| crystal | system | theory | remark | ΔE_seg for the lowest-energy segregation site, bulk MoSi2 substitutional reference (negative = attractive) [eV] |
|---|---|---|---|---|
| As substituting for Si at the coincidence interface of tetragonal MoSi2(110) with N-terminated TiN(111) | one solute atom per 0.71 nm², matched at 4:9 surface cells, rotated by 0.1°, TiN strained by 0.9% and 0.6% | DFT (PBEsol) | not checked against measurements; an idealized interface, with no sites tried inside the TiN | -0.84 |
| Mo-site Mg at the symmetric tilt grain boundary with (112) boundary plane and [1-10] tilt axis in C11b MoSi2 | one solute per 0.82 nm² of boundary area | RPBE | not checked against measurements | -1.13 |